BaCoCl4 in I41/amd
functional: HSE06
calculated lowest direct bandgap: 4.80 eV

Rb2PoBr2Cl4 in I4/m
functional: r2SCAN shifted to the HSE06 gap with spin–orbit coupling
real part of the refractive index at 589 nm with the electric field perpendicular to c: 2.09
index of refraction along c at a wavelength of 589 nm: 2.34